{"compound": "SrMgPt2Ge2", "space_group": "P-3m1", "method": "r²SCAN", "minimum Pt–Ge interatomic distance [Å]": 2.51, "minimum Mg–Pt interatomic distance [Å]": 2.84, "minimum Sr–Ge interatomic distance [Å]": 3.35}
{"compound": "Fe3Ir", "space_group": "P4/mmm", "method": "r²SCAN", "minimum Fe–Fe interatomic distance [Å]": 2.51, "minimum Fe–Ir interatomic distance [Å]": 2.58}
{"compound": "AsGeSb2Y4", "space_group": "P2/m", "method": "r2SCAN+rVV10", "minimum Y–As interatomic distance [Å]": 2.93, "minimum Y–Ge interatomic distance [Å]": 2.93, "minimum Y–Sb interatomic distance [Å]": 3.07}
{"compound": "OSc6", "space_group": "Pnma", "method": "r²SCAN", "minimum Sc–O interatomic distance [Å]": 2.21}
{"compound": "Ga3Mg5", "space_group": "Cmmm", "method": "r²SCAN", "minimum Mg–Ga interatomic distance [Å]": 2.80}
{"compound": "Au4Ge4Sr3", "space_group": "Immm", "method": "r²SCAN", "minimum Au–Ge interatomic distance [Å]": 2.51, "minimum Sr–Au interatomic distance [Å]": 3.33, "minimum Sr–Ge interatomic distance [Å]": 3.38}
{"compound": "Cd2GePbRb4", "space_group": "Amm2", "method": "r²SCAN", "minimum Cd–Ge interatomic distance [Å]": 2.61, "minimum Cd–Pb interatomic distance [Å]": 2.84, "minimum Rb–Rb interatomic distance [Å]": 3.76, "minimum Rb–Ge interatomic distance [Å]": 3.81}
{"compound": "CuO6RhTe", "space_group": "C2/c", "method": "r2SCAN+U", "minimum Te–O interatomic distance [Å]": 1.93, "minimum Rh–O interatomic distance [Å]": 1.95, "minimum Cu–O interatomic distance [Å]": 2.01}